## non-crystalline AlN, reaction Al-N + H2S → Al-SH + H-N of one molecule with one Al-N bond, at one 1.87 Å bond picked as typical, with the attacked Al bonded to 4 N, and the leaving N to 3 Al at angles of 110° and 114° to the bond
PBE0-D3(BJ) on r2SCAN+rVV10 geometries results
remark: a learned potential made the glass; the molecule falls apart with no barrier; the attacked bond doesn't fully break
calculated gap of the cell at Γ (in the product): 3.78 eV

## non-crystalline Al₃O₃N, reaction Al-O + H2 → Al-H + H-O of one molecule with one Al-O bond, at one 1.9 Å bond picked for a low transition state, with the attacked Al bonded to 5 O, and the leaving O to 3 Al at angles of 122° and 145° to the bond
PBE0-D3(BJ) on r2SCAN+rVV10 geometries results
remark: a learned potential made the glass
calculated gap of the cell at Γ (before the molecule comes): 5.35 eV

## non-crystalline Zn₂SiO₄, reaction Si-O + H2 → Si-H + H-O of one molecule with one Si-O bond, at one 1.6 Å bond picked for a low transition state, with the attacked Si bonded to 4 O, and the leaving O to 1 Si and 1 Zn at an angle of 109° to the bond
r2SCAN+rVV10 results
remark: a learned potential made the glass; reducing the cations instead may be far more favourable; the highest of 2 saddles; a higher saddle may lie on the way
calculated gap of the cell at Γ (at the transition state): 2.88 eV

## amorphous Si2N2O, reaction Si-O + CH3OH → Si-OCH3 + H-O of one molecule with one Si-O bond, at one 1.64 Å bond picked as typical, with the attacked Si bonded to 1 O and 3 N, and the leaving O to 2 Si at an angle of 128° to the bond
PBE0-D3(BJ) on r2SCAN+rVV10 geometries results
remark: a learned potential made the glass
calculated gap of the cell at Γ (before the molecule comes): 5.38 eV
calculated gap of the cell at Γ (with the molecule beside it, before it reacts): 5.29 eV

## non-crystalline InGaZnO₄, reaction Ga-O + HCl → Ga-Cl + H-O of one molecule with one Ga-O bond, at one 1.91 Å bond picked for a low transition state and for a low product, with the attacked Ga bonded to 5 O, and the leaving O to 3 Ga at angles of 125° and 131° to the bond
PBE0-D3(BJ) on r2SCAN+rVV10 geometries results
remark: a learned potential made the glass; the molecule falls apart with no barrier
calculated gap of the cell at Γ (in the product): 3.38 eV

## non-crystalline Si₄O₅N₂, reaction Si-N + HBr → Si-Br + H-N of one molecule with one Si-N bond, at one 1.73 Å bond picked as typical, with the attacked Si bonded to 3 O and 1 N, and the leaving N to 3 Si at angles of 111° and 117° to the bond
PBE0-D3(BJ) on r2SCAN+rVV10 geometries results
remark: a learned potential made the glass; the attacked bond doesn't fully break
calculated gap of the cell at Γ (in the product): 6.29 eV

## amorphous Si₂₈B₆P₄O₇₅ (BPSG, 3 B : 2 P : 14 Si), reaction Si-O + H2S → Si-SH + H-O of one molecule with one Si-O bond, at one 1.62 Å bond picked as typical, with the attacked Si bonded to 4 O, and the leaving O to 2 Si at an angle of 143° to the bond
r2SCAN+rVV10 results
remark: the glass is a bond-switching model
calculated gap of the cell at Γ (before the molecule comes): 5.71 eV
calculated gap of the cell at Γ (with the molecule beside it, before it reacts): 4.45 eV
calculated gap of the cell at Γ (at the transition state): 4.67 eV
calculated gap of the cell at Γ (in the product): 4.97 eV

## non-crystalline MgAl₂O₄, reaction Al-O + HF → Al-F + H-O of one molecule with one Al-O bond, at one 1.74 Å bond picked as typical, with the attacked Al bonded to 4 O, and the leaving O to 2 Al and 1 Mg at angles of 94° and 122° to the bond
PBE0-D3(BJ) on r2SCAN+rVV10 geometries results
remark: a learned potential made the glass; the molecule falls apart with no barrier; the attacked bond doesn't fully break
calculated gap of the cell at Γ (in the product): 5.80 eV

## amorphous ZrO2, reaction Zr-O + CH3OH → Zr-OCH3 + H-O of one molecule with one Zr-O bond, at one 2.38 Å bond picked as typical, with the attacked Zr bonded to 6 O, and the leaving O to 4 Zr at angles of 86°, 92° and 92° to the bond
PBE0-D3(BJ) on r2SCAN+rVV10 geometries results
remark: a learned potential made the glass; the molecule splits at another bond first
calculated gap of the cell at Γ (in the product): 5.73 eV

## non-crystalline HfSiO₄, reaction Si-O + NH3 → Si-NH2 + H-O of one molecule with one Si-O bond, at one 1.62 Å bond picked as typical, with the attacked Si bonded to 4 O, and the leaving O to 2 Si at an angle of 133° to the bond
r2SCAN+rVV10 results
remark: a learned potential made the glass; a higher saddle may lie on the way; the search may have missed a lower form
calculated gap of the cell at Γ (at the transition state): 4.71 eV

## FSG (SiOF) with 7 at.% F (modeled as Si₃₆F₈O₆₈), reaction Si-O + HBr → Si-Br + H-O of one molecule with one Si-O bond, at one 1.63 Å bond picked for a low product, with the attacked Si bonded to 4 O, and the leaving O to 2 Si at an angle of 128° to the bond
r2SCAN+rVV10 results
remark: the glass is a bond-switching model
calculated gap of the cell at Γ (before the molecule comes): 6.39 eV
calculated gap of the cell at Γ (with the molecule beside it, before it reacts): 5.39 eV
calculated gap of the cell at Γ (in the product): 5.88 eV

## non-crystalline Hf₂Si₂O₅N₂, reaction Si-O + NH3 → Si-NH2 + H-O of one molecule with one Si-O bond, at one 1.61 Å bond picked for a low product, with the attacked Si bonded to 3 O and 1 N, and the leaving O to 1 Si and 1 Hf at an angle of 97° to the bond
PBE0-D3(BJ) on r2SCAN+rVV10 geometries results
remark: a learned potential made the glass
calculated gap of the cell at Γ (before the molecule comes): 5.32 eV
calculated gap of the cell at Γ (with the molecule beside it, before it reacts): 5.32 eV
calculated gap of the cell at Γ (in the product): 5.19 eV